Sc2YAl2N5 (space group R3m), +3% biaxial strain in the (0001) plane, other dimensions held; DFT-HSE06 (remark: without LO-TO splitting); top optical phonon 690 cm⁻¹
tantalum pentoxide (space group Pmmn), at the lattice parameters of V2O5; rVV10 (remark: without LO-TO splitting); top optical phonon 1081 cm⁻¹
PtCl3I (space group C2/m), ε_biax = +1.2% in the (001) plane; rVV10 (remark: without LO-TO splitting); top optical phonon 305 cm⁻¹
BaAu4ZnIn (space group I-4m2); SevenNet-l3i5 (machine-learned potential) (remark: without LO-TO splitting); top optical phonon 166 cm⁻¹
AlB2-type niobium diboride; DFT-PBEsol (remark: without LO-TO splitting); top optical phonon 808 cm⁻¹
Ba2N2I (space group C2/c); PET-OMat-S (machine-learned potential) (remark: without LO-TO splitting); top optical phonon 1272 cm⁻¹
HgZnSn2Sb4 (space group I-4); DFT (LDA) (remark: without LO-TO splitting); top optical phonon 201 cm⁻¹
ZrNi2In (space group P63/mmc); DFT-PBEsol (remark: without LO-TO splitting); top optical phonon 233 cm⁻¹
Co2NiAl (space group P4/mmm), pressure: 6 GPa; DFT-HSE06 (remark: without LO-TO splitting); top optical phonon 354 cm⁻¹
Ba2CoGa (space group R3m); PET-OMat-S (machine-learned potential) (remark: without LO-TO splitting); top optical phonon 178 cm⁻¹
Sn4Ge7Si (space group P3m1), under biaxial strain of -3% in the (0001) plane, other dimensions fixed; MACE-MPA-0 (machine-learned potential) (remark: without LO-TO splitting); top optical phonon 341 cm⁻¹
YNiHgSi2 (space group I-4m2); DFT-PBEsol (remark: without LO-TO splitting); top optical phonon 480 cm⁻¹